Simulation summary

| crystal | space group | method | result |
|---|---|---|---|
| Lu2HgF8 | C2/m | r2SCAN | density ρ 8.64 g cm⁻³; cohesive energy Ec 5.05 eV per atom |
| TiTaS4 | P2/m | r2SCAN+rVV10 | density ρ 5.10 g cm⁻³; formation energy ΔEcp relative to the most competing phases -5 meV per atom; cohesive energy Ec 5.63 eV per atom; N(EF) 0.37 per eV per atom |
| Ca3MnSbF5 | P4/nmm | r2SCAN+U | density ρ 4.02 g cm⁻³; formation energy ΔEcp relative to the most competing phases 1 meV per atom |
| KBaLu3O6 | C2 | r2SCAN | density ρ 7.27 g cm⁻³; formation energy ΔEcp relative to the most competing phases 55 meV per atom; cohesive energy Ec 6.31 eV per atom |